Nb3O6Ti in R-3 was studied in r2SCAN+U, harmonic, where its r²SCAN+U mean phonon frequency ⟨ω⟩ equals 368 1/cm, its upper limit of the r²SCAN+U phonon spectrum equals 752 1/cm and its r2SCAN+U ZPE equals 68.5 meV per atom.
AgPd2Sr2 in Immm was studied in DFT (r2SCAN), where its calculated band gap Eg equals 0.0 eV.
Br4HfTi in Pmmn was studied in hybrid DFT (HSE06), where its calculated band gap Eg equals 0.9 eV.
KBa3SnSb in Pmc21 was studied in r2SCAN+rVV10, where its enthalpy of formation equals -0.9 eV/atom.
CaPb2Po3 in P-3m1 was studied in r2SCAN+rVV10, where its volume equals 36 Å3/atom.
MgN2Zr in I4_1/amd was studied in r2SCAN+rVV10, where its total magnetic moment per atom equals 0.0 μB per atom.
B2 LaMg in Pm-3m was studied in PBEsol, fully quasi-harmonic, where its mean linear thermal expansion coefficient at room temperature (full QHA, PBEsol) equals 13.7 ppm/°C.
Y2BiTh2O6 in I4/mmm was studied in r2SCAN, from the optical spectrum, where its Drude plasma energy ħω_p equals 3.38 eV.